Calculated properties

1. NH3 adsorbed on Ru(0001) precovered with 1.3 cod per nm², 1.59 nm² cell, cod: 1,5-cyclooctadiene: RPBE//rev-vdW-DF2 (remark: the same calculation in rev-vdW-DF2 missed its lab check on clean surfaces; the clean surface's cell may differ in width) shift in adsorption energy vs. the clean surface (positive if weaker) 0.24 eV
2. CH₂OH on EtCp-precovered Ir(111) (1.9 EtCp/nm²), surface cell area 1.61 nm²: optB88-vdW//rev-vdW-DF2 (remark: the same calculation in rev-vdW-DF2 missed its lab check on clean surfaces; the clean surface's cell may differ in width) shift in adsorption energy vs. the clean surface (positive if weaker) 0.15 eV
3. COOH on Rh(211) with 1.7 preadsorbed MeCp ligands per nm², surface cell area 1.78 nm²: rev-vdW-DF2 (remark: this method missed its lab check on clean surfaces; the layer has a lower arrangement that the search missed; the clean surface's cell may differ in width) shift in adsorption energy vs. the clean surface (positive if weaker) -0.15 eV